Calculated properties

With PBEsol+DMFT, we obtain for Re substituting for Ni in tetrataenite (NiFe) (12.5% Re) a largest lasting moment of a d shell in the paramagnet of 1.863 μB and a largest instantaneous moment of a d shell of 2.397 μB.
Calculations on Al2 Ni1 Sr1(11-20) surface [R3m] (4.2 Å film) with PBEsol+DMFT yield a largest lasting moment of a d shell in the paramagnet of 0.073 μB, a largest instantaneous moment of a d shell of 0.923 μB and a mass enhancement of the quasiparticles of 1.074.
With PBEsol+DMFT, we obtain for Ni substituting for Fe in FeCo5 [R32] (1 in 4) a largest lasting moment of a d shell in the paramagnet of 1.711 μB and a largest instantaneous moment of a d shell of 2.357 μB.
Calculations on Ag1 Al1 Co2(11-20) surface [P-6m2] (4.0 Å film) with PBEsol+DMFT yield a largest lasting moment of a d shell in the paramagnet of 1.283 μB, a largest instantaneous moment of a d shell of 1.717 μB and a mass enhancement of the quasiparticles of 3.905.
Calculations on Mo2CuAl9 [P312] with PBEsol+DMFT yield a largest lasting moment of a d shell in the paramagnet of 0.379 μB and a largest instantaneous moment of a d shell of 1.781 μB.
Calculations on Pt substituting for Ni in Ni1 Pd7 [Fm-3m] (1 in 4) with PBEsol+DMFT yield a largest lasting moment of a d shell in the paramagnet of 0.791 μB and a largest instantaneous moment of a d shell of 1.050 μB.
With PBEsol+DMFT, we obtain for Co2 Fe6 Ni1 Pt1 [P4mm] a largest lasting moment of a d shell in the paramagnet of 2.602 μB and a largest instantaneous moment of a d shell of 2.815 μB.
With PBEsol+DMFT, we obtain for Ti substituting for Fe in AgFeS2O8 [C2/m] (1 in 4) (remark: not the ground state) a largest lasting moment of a d shell in the paramagnet of 3.796 μB and a largest instantaneous moment of a d shell of 3.823 μB.